Mg2CdZnO4 (#156) was studied in HSEsol, where its theoretical E_gap equals 2.2 eV. Within DFT-PBEsol, a film, in (110) orientation, of Zr2MnRh (about 11 Å thick, with Ti for the outermost Mn) is found to have a theoretical E_gap of 0.0 eV. Within DFT-HSE06, the Ra2Sn (110) surface (#225) (9.0 Å film) is found to have a theoretical E_gap of 0.0 eV. Within DFT-HSE06, MnCo2 (Cmcm) is found to have a theoretical E_gap of 0.0 eV. Within DFT-r2SCAN, In3Au2SbP4 (#8) is found to have a theoretical E_gap of 0.0 eV. Within DFT-PBEsol, the Er2O2Se (11-20) surface (#164) (3.7 Å film) is found to have a theoretical E_gap of 0.3 eV. Hf2Ta2GaSi (C2) was studied in HISS, where its theoretical E_gap equals 0.0 eV. HfTi3Co2Au2 (#8) was studied in DFT-r2SCAN, where its theoretical E_gap equals 0.0 eV.